DFT results

When the reaction Ru(CH3)Cp(CO)2(g) + 8 CH3CH(CH3)OH(g) → Ru(s) + 8 CH3C(CH2)OH(g) + 2 CO(g) + 6 CH4(g) is calculated with ωB97M-V with measured sublimation enthalpies (remark: this method missed its lab check), the enthalpy change of the reaction at 298 K is 3.34 eV. We ran ωB97M(2) with measured sublimation enthalpies on the reaction 3 MoO2Cl2(g) + 4 H2(g) → Mo(s) + 2 MoOCl3(g) + 4 H2O(g) (remark: the same calculation in ωB97M-V missed its lab check) and found that its enthalpy change of the reaction at 298 K is -0.01 eV.